Calculated properties

When PdSnTe4 (C2/m) (on the lattice of PdSnSe4) is calculated with rVV10, the DOS near EF (about ±0.2 eV) is 0.500 states/eV per atom.
When tetragonal ordered Hf1.5Ti0.5Rh (P4mm) (-2.25% biaxial strain in the (001) plane, other dimensions held) is calculated with LDA+SOC, the DOS near EF (about ±0.2 eV) is 0.646 states/eV per atom.
When W3Mo (Fm-3m) is calculated with HISS (remark: doubtful), the DOS near EF (about ±0.2 eV) is 0.303 states/eV per atom.
When orthorhombic Mn-Co-In compound MnCo2In3 (Cmmm) is calculated with r2SCAN, the DOS near EF (about ±0.2 eV) is 0.521 states/eV per atom, the near-EF spin polarization is -28.08 % and the largest atomic spin magnetic moment is 3.592 Bohr magnetons.
When TaCr7 (I4/mmm) is calculated with PBEsol+SOC, the DOS near EF (about ±0.2 eV) is 0.650 states/eV per atom.
We ran r2SCAN-L on orthorhombic W-Pd compound WPd2 (Immm) and found that its DOS near EF (about ±0.2 eV) is 0.583 states/eV per atom and its ⟨vF⟩ is 4.902 10⁵ m/s.
When hexagonal lanthanum aluminum silicide LaAlSi (P-6m2) (on the lattice of LaAlGe) is calculated with HISS, the DOS near EF (about ±0.2 eV) is 0.170 states/eV per atom.
We ran PBEsol on LaScP2 (P4/mmm) and found that its DOS near EF (about ±0.2 eV) is 0.141 states/eV per atom, its polycrystalline shear modulus in the Voigt-Reuss-Hill approximation is 50.43 GPa, its Hill-averaged Young's modulus is 125.6 GPa, its c11 is 144.4 GPa, its c12 is 74.12 GPa and its c13 is 26.83 GPa.